crystal & space group & case & method & reciprocal of the direction-averaged inverse hole effective mass [m_e] & E$_{strain}$ [meV per atom] & stress in shear [GPa] \\
\hline
ordered Ga$_{0.875}$Al$_{0.125}$Se$_{0.625}$S$_{0.375}$ & No. 156 & +6.75% shear, axes [1$\bar{1}$00] and [11$\bar{2}$0] & rev-vdW-DF2 & 0.296 & 12.05 & 2.396 \\